DFT results

| Formula | System | Functional | Remark | Result |
|---|---|---|---|---|
| O_i in a-Ga-Zn-O (Ga:Zn = 2:1) | at a site where it rests at charge 0 as a peroxide ion, with O bonded to Ga at 1.95 Å, Zn at 2.03 Å, Ga at 2.03 Å, and O bonded to Ga at 1.99 Å, Zn at 2.22 Å | HISS | a learned potential made the glass; not checked against measurements, and a related check on crystals missed; one site in one model; includes a lasting rearrangement of the glass | (-2/0) charge transition level below the CBM 2.30 eV; (-2/0) charge transition level above the VBM 1.82 eV |
| self-trapped holes (a peroxide at charge +2) in amorphous In-Ga-Zn oxide (In:Ga:Zn = 2:3:1) | on atoms within a few Å of an O site at the top of the valence band, originally bonded to Ga at 1.90 Å, Zn at 1.96 Å, In at 2.09 Å | DD-PBE0 | a learned potential made the glass; not checked against measurements, and a related check on crystals missed; a single hole may be bound too weakly; one site in one model | (+1/+2) charge transition level below the CBM 1.53 eV; (+1/+2) charge transition level above the VBM 2.32 eV |